Simulation summary

We ran DFT-r2SCAN on TiRhSi2 [Pnma] and found that its mean atoms-in-molecules (AIM) basin volume for Ti is 10.2 Å^3, its mean atoms-in-molecules (AIM) basin volume for Rh is 18.1 Å^3 and its mean atoms-in-molecules (AIM) basin volume for Si is 13.9 Å^3.
When W3MoTe8 [P-6m2] is calculated with r²SCAN+rVV10, the mean atoms-in-molecules (AIM) basin volume for W is 16.8 Å^3, the mean atoms-in-molecules (AIM) basin volume for Mo is 16.1 Å^3 and the mean atoms-in-molecules (AIM) basin volume for Te is 30.2 Å^3.
We ran DFT-r2SCAN on Rb3RuOF5 [I4mm] and found that its mean atoms-in-molecules (AIM) basin volume for Rb is 26.7 Å^3, its mean atoms-in-molecules (AIM) basin volume for Ru is 11.0 Å^3, its mean atoms-in-molecules (AIM) basin volume for O is 17.9 Å^3 and its mean atoms-in-molecules (AIM) basin volume for F is 16.5 Å^3.
We ran DFT-r2SCAN on Mn2Fe21B6 [Fm-3m] and found that its mean atoms-in-molecules (AIM) basin volume for Mn is 11.9 Å^3, its mean atoms-in-molecules (AIM) basin volume for Fe is 10.9 Å^3 and its mean atoms-in-molecules (AIM) basin volume for B is 8.7 Å^3.
We ran DFT-r2SCAN on Mg6IrBi2 [P-62m] and found that its mean atoms-in-molecules (AIM) basin volume for Mg is 7.7 Å^3, its mean atoms-in-molecules (AIM) basin volume for Ir is 54.2 Å^3 and its mean atoms-in-molecules (AIM) basin volume for Bi is 52.6 Å^3.
We ran DFT-r2SCAN on HgBeSe2 [Pna21] and found that its mean atoms-in-molecules (AIM) basin volume for Hg is 25.2 Å^3, its mean atoms-in-molecules (AIM) basin volume for Be is 2.4 Å^3 and its mean atoms-in-molecules (AIM) basin volume for Se is 31.0 Å^3.
We ran DFT-r2SCAN on CaLaPd5Sn2 [P4/mmm] and found that its mean atoms-in-molecules (AIM) basin volume for Ca is 15.3 Å^3, its mean atoms-in-molecules (AIM) basin volume for La is 18.9 Å^3, its mean atoms-in-molecules (AIM) basin volume for Pd is 21.0 Å^3 and its mean atoms-in-molecules (AIM) basin volume for Sn is 24.6 Å^3.
We ran r²SCAN+U on CaLaCrSnO6 [Pc] and found that its mean atoms-in-molecules (AIM) basin volume for Ca is 11.7 Å^3, its mean atoms-in-molecules (AIM) basin volume for La is 17.3 Å^3, its mean atoms-in-molecules (AIM) basin volume for Cr is 7.7 Å^3, its mean atoms-in-molecules (AIM) basin volume for Sn is 9.5 Å^3 and its mean atoms-in-molecules (AIM) basin volume for O is 12.7 Å^3.
When RbNa2BiI6 [R3] is calculated with r²SCAN+rVV10, the mean atoms-in-molecules (AIM) basin volume for Rb is 30.0 Å^3, the mean atoms-in-molecules (AIM) basin volume for Na is 10.3 Å^3, the mean atoms-in-molecules (AIM) basin volume for Bi is 25.0 Å^3 and the mean atoms-in-molecules (AIM) basin volume for I is 55.7 Å^3.
When K2Mg2Si2O7 [P-31m] is calculated with DFT-r2SCAN, the mean atoms-in-molecules (AIM) basin volume for K is 15.5 Å^3, the mean atoms-in-molecules (AIM) basin volume for Mg is 4.7 Å^3, the mean atoms-in-molecules (AIM) basin volume for Si is 2.9 Å^3 and the mean atoms-in-molecules (AIM) basin volume for O is 14.5 Å^3.
When Mn2SiF8 [C2/m] is calculated with r²SCAN+U, the mean atoms-in-molecules (AIM) basin volume for Mn is 9.8 Å^3, the mean atoms-in-molecules (AIM) basin volume for Si is 2.3 Å^3 and the mean atoms-in-molecules (AIM) basin volume for F is 12.4 Å^3.
When RbAuS3 [C2/c] is calculated with r²SCAN+rVV10, the mean atoms-in-molecules (AIM) basin volume for Rb is 27.7 Å^3, the mean atoms-in-molecules (AIM) basin volume for Au is 29.2 Å^3 and the mean atoms-in-molecules (AIM) basin volume for S is 25.7 Å^3.
We ran DFT-r2SCAN on SrCoPdGe2 [I-4m2] and found that its mean atoms-in-molecules (AIM) basin volume for Sr is 18.0 Å^3, its mean atoms-in-molecules (AIM) basin volume for Co is 15.2 Å^3, its mean atoms-in-molecules (AIM) basin volume for Pd is 20.4 Å^3 and its mean atoms-in-molecules (AIM) basin volume for Ge is 20.6 Å^3.
We ran r²SCAN+rVV10 on TaPd2Te3 [P2_1/m] and found that its mean atoms-in-molecules (AIM) basin volume for Pd is 18.5 Å^3, its mean atoms-in-molecules (AIM) basin volume for Ta is 14.6 Å^3 and its mean atoms-in-molecules (AIM) basin volume for Te is 32.0 Å^3.
We ran DFT-r2SCAN on Fe2PdO [Ima2] and found that its mean atoms-in-molecules (AIM) basin volume for Fe is 10.9 Å^3, its mean atoms-in-molecules (AIM) basin volume for Pd is 18.9 Å^3 and its mean atoms-in-molecules (AIM) basin volume for O is 10.9 Å^3.
When CuFe3(PO4)4 [Pm] is calculated with r²SCAN+U, the mean atoms-in-molecules (AIM) basin volume for Cu is 8.4 Å^3, the mean atoms-in-molecules (AIM) basin volume for Fe is 7.8 Å^3, the mean atoms-in-molecules (AIM) basin volume for P is 2.8 Å^3 and the mean atoms-in-molecules (AIM) basin volume for O is 14.2 Å^3.
We ran DFT-r2SCAN on BaCaZn2 [Amm2] and found that its mean atoms-in-molecules (AIM) basin volume for Ba is 33.5 Å^3, its mean atoms-in-molecules (AIM) basin volume for Ca is 19.8 Å^3 and its mean atoms-in-molecules (AIM) basin volume for Zn is 36.0 Å^3.
We ran DFT-r2SCAN on Mg6PdIn5 [Cmmm] and found that its mean atoms-in-molecules (AIM) basin volume for Mg is 7.4 Å^3, its mean atoms-in-molecules (AIM) basin volume for Pd is 32.6 Å^3 and its mean atoms-in-molecules (AIM) basin volume for In is 35.6 Å^3.
We ran DFT-r2SCAN on ZrTaP [Pnma] and found that its mean atoms-in-molecules (AIM) basin volume for Zr is 14.5 Å^3, its mean atoms-in-molecules (AIM) basin volume for Ta is 17.1 Å^3 and its mean atoms-in-molecules (AIM) basin volume for P is 19.3 Å^3.
When CaY2SnN [P4/mmm] is calculated with DFT-r2SCAN, the mean atoms-in-molecules (AIM) basin volume for Ca is 13.6 Å^3, the mean atoms-in-molecules (AIM) basin volume for Y is 17.2 Å^3, the mean atoms-in-molecules (AIM) basin volume for Sn is 46.3 Å^3 and the mean atoms-in-molecules (AIM) basin volume for N is 16.8 Å^3.
When Mg6Rh2Au [P-3m1] is calculated with DFT-r2SCAN, the mean atoms-in-molecules (AIM) basin volume for Mg is 6.5 Å^3, the mean atoms-in-molecules (AIM) basin volume for Rh is 41.8 Å^3 and the mean atoms-in-molecules (AIM) basin volume for Au is 31.3 Å^3.
We ran r²SCAN+U on Fe3(SO4)4·2H2O [P21/c] and found that its mean atoms-in-molecules (AIM) basin volume for Fe is 8.2 Å^3, its mean atoms-in-molecules (AIM) basin volume for H is 1.8 Å^3, its mean atoms-in-molecules (AIM) basin volume for S is 3.4 Å^3 and its mean atoms-in-molecules (AIM) basin volume for O is 14.7 Å^3.
When Ni4Zn [I4/m] is calculated with DFT-r2SCAN, the mean atoms-in-molecules (AIM) basin volume for Ni is 11.0 Å^3 and the mean atoms-in-molecules (AIM) basin volume for Zn is 10.5 Å^3.
We ran DFT-r2SCAN on CaPd12 [P6/mmm] and found that its mean atoms-in-molecules (AIM) basin volume for Ca is 12.9 Å^3 and its mean atoms-in-molecules (AIM) basin volume for Pd is 16.7 Å^3.
We ran r²SCAN+rVV10 on C10H9N3O4 [P-1] and found that its mean atoms-in-molecules (AIM) basin volume for C is 9.3 Å^3, its mean atoms-in-molecules (AIM) basin volume for H is 4.7 Å^3, its mean atoms-in-molecules (AIM) basin volume for O is 16.1 Å^3 and its mean atoms-in-molecules (AIM) basin volume for N is 11.5 Å^3.
When Rb2Mo3O10 [C2/c] is calculated with DFT-r2SCAN, the mean atoms-in-molecules (AIM) basin volume for Rb is 26.5 Å^3, the mean atoms-in-molecules (AIM) basin volume for Mo is 10.0 Å^3 and the mean atoms-in-molecules (AIM) basin volume for O is 17.6 Å^3.
We ran DFT-r2SCAN on Ti2Pd4Zn3 [C2/m] and found that its mean atoms-in-molecules (AIM) basin volume for Ti is 9.9 Å^3, its mean atoms-in-molecules (AIM) basin volume for Pd is 18.0 Å^3 and its mean atoms-in-molecules (AIM) basin volume for Zn is 13.0 Å^3.
We ran DFT-r2SCAN on cubic CsLiMoO4 and found that its mean atoms-in-molecules (AIM) basin volume for Cs is 38.6 Å^3, its mean atoms-in-molecules (AIM) basin volume for Li is 2.9 Å^3, its mean atoms-in-molecules (AIM) basin volume for Mo is 11.6 Å^3 and its mean atoms-in-molecules (AIM) basin volume for O is 20.0 Å^3.
We ran r²SCAN+rVV10 on RbSbS2 [P-1] and found that its mean atoms-in-molecules (AIM) basin volume for Rb is 26.7 Å^3, its mean atoms-in-molecules (AIM) basin volume for Sb is 25.9 Å^3 and its mean atoms-in-molecules (AIM) basin volume for S is 32.2 Å^3.
When SrCo2Ga2B [P4/mmm] is calculated with DFT-r2SCAN, the mean atoms-in-molecules (AIM) basin volume for Sr is 17.5 Å^3, the mean atoms-in-molecules (AIM) basin volume for Co is 13.1 Å^3, the mean atoms-in-molecules (AIM) basin volume for Ga is 18.5 Å^3 and the mean atoms-in-molecules (AIM) basin volume for B is 10.3 Å^3.
We ran DFT-r2SCAN on KLi6RhO6 [R-3m] and found that its mean atoms-in-molecules (AIM) basin volume for K is 17.3 Å^3, its mean atoms-in-molecules (AIM) basin volume for Li is 2.8 Å^3, its mean atoms-in-molecules (AIM) basin volume for Rh is 10.4 Å^3 and its mean atoms-in-molecules (AIM) basin volume for O is 15.1 Å^3.
When KTl2BiCl6 [R3] is calculated with r²SCAN+rVV10, the mean atoms-in-molecules (AIM) basin volume for K is 20.5 Å^3, the mean atoms-in-molecules (AIM) basin volume for Tl is 34.9 Å^3, the mean atoms-in-molecules (AIM) basin volume for Bi is 20.4 Å^3 and the mean atoms-in-molecules (AIM) basin volume for Cl is 34.6 Å^3.